Simulation summary

alpha-Cs3Sb2Cl9 (space group P321) was studied in r2SCAN, where its formation energy equals -1.6 eV per atom.

PbCl2-type ThS2 (space group Pnma) was studied in PET-OMATPES (a learned potential that was trained on r2SCAN), at its own relaxed structure and not DFT's, where its formation energy equals -2.3 eV per atom. In experiments on it, the formation enthalpy is -626.3 kJ/mol, or -2.164 eV/atom (298 K).